Calculated properties

Compound  Space group  Theory  Remark  Magnetization M [μ_B/atom]  experimental value
copper zinc tin selenide Cu2ZnSnSe4  I-42m, tetragonal  r2SCAN meta-GGA  -  0.00  -
bismuth telluride Bi8Te3  R-3m, rhombohedral  HSE06+D3  -  0.00  -
ruthenium silicide Ru2Si  Pnma, orthorhombic  r2SCAN meta-GGA  -  0.00  -
Cu6ZnFe2Si3S12  I-4, tetragonal  r2SCAN meta-GGA  -  0.00  -
V4O7F5  P1, triclinic  r2SCAN+U  -  0.00  -
AuGaTeSe  Cc  r2SCAN+rVV10  -  0.00  -
thallium thorium telluride Tl2ThTe3  C2/m, monoclinic  r2SCAN+rVV10  -  0.00  -
BaSi2O5  Cmce  r2SCAN meta-GGA  -  0.00  -
ThCr2Si2-type LaCo2P2  -  r2SCAN meta-GGA  the magnetic order is undecided  0.27  saturation moment per atom 0.156 μB (tetragonal, magnetic measurement)
lithium barium nitride LiBa3N  C2/m, monoclinic  r2SCAN meta-GGA  -  0.00  -
lithium iridium oxide Li4IrO4  I4/m, tetragonal  r2SCAN meta-GGA  -  0.00  -
TiPdGe  P-62m  r2SCAN meta-GGA  -  0.00  -
SbTe2S6  C2/m, monoclinic  vdW-DF-cx  -  0.00  -
SrSbSe2F  P4/nmm, tetragonal  optB86b-vdW  -  0.00  -
Sn2SeS  Pmn21  r2SCAN+rVV10  -  0.00  -
lithium barium silicide Li2BaSi  Pmmn, orthorhombic  r2SCAN meta-GGA  -  0.00  -
gallium technetium chloride Ga2TcCl6  Fm-3m, cubic  r2SCAN meta-GGA  -  0.00  -
LaRhGa4 intermetallic  Pmma, orthorhombic  r2SCAN+rVV10  -  0.00  -
Tl3AsSe4  Pnma  r2SCAN meta-GGA  -  0.00  -
V3Au2 intermetallic  I4/mmm, tetragonal  r2SCAN meta-GGA  -  0.00  -
Cu2MgSiS4  I-42m, tetragonal  r2SCANh  -  0.00  -
silver mercury iodide Ag4HgI6  Cc, monoclinic  r2SCAN meta-GGA  -  0.00  -
ilmenite NaNbO3  -  rev-vdW-DF2  -  0.00  -
NdPdBi intermetallic  F-43m, cubic  r2SCAN+rVV10  4f moments left out  0.00  -